First-principles data

Within MACE-MPA-0+D3(BJ) (machine-learned potential), Ca2InSbO6 [P4/mmm] is found to have a volume per atom of 13.5 Å^3/atom. L12 ScGa3 [Pm-3m] was studied in r2SCAN meta-GGA, where its elastic tensor component C44 equals 38.29 GPa, its ν_VRH equals 0.281, its longitudinal acoustic velocity (polycrystalline average) equals 4.706 km/s, its shear sound speed (polycrystalline) equals 2.598 km/s and its Debye temperature from elastic constants equals 335.5 K.